Computed values

With r²SCAN+rVV10, we obtain for acetylacetone enol adsorbed on a bare Ru(0001) slab (molecular adsorption, coverage 0.99 nm⁻²) a Bader net charge on the adsorbed molecule or its fragments of -0.59 e and an adsorbate-induced work function change of -1.20 eV.